First-principles data

Q: What does rev-vdW-DF2//r2SCAN+rVV10 give for the reaction O-[C3H9Si]* + ZrCp(NMe2)3 → O-Zr(C5H5)(NMe2)2* + [C3H9Si]NMe2 (ZrCp(NMe2)3 = (cyclopentadienyl)tris(dimethylamido)zirconium) at a full inhibitor layer of (dimethylamino)trimethylsilane (bound by SiMe3(NMe2) + H* → SiC3H9* + C2H7N; 2.5 per nm²) on a-HfO2 with an OH site density of 6.7 sites/nm² (1.19 nm² cell) (remark: not checked against measurements; one patch of a glass that a learned potential made)?
A: The reaction energy (from the separated reactants to the separated products) is 0.12 eV.

Q: What does transition-state theory on rev-vdW-DF2//r2SCAN+rVV10 give for the reaction MoO2(acac)2 → C10H13MoO6* + H* (by C-H scission; MoO2(acac)2 = bis(acetylacetonato)dioxomolybdenum) at a full inhibitor layer of (dimethylamino)trimethylsilane (bound by SiMe3(NMe2) → SiC5H14N* + ½ H2; 2.0 per nm²) on clean W(110) (1.48 nm² cell, gas at 10 Pa) (remark: not checked against measurements; with estimated vibrations)?
A: The log10 of the rate constant of the reaction from the adsorbed state in s⁻¹ (250 °C) is -10.5.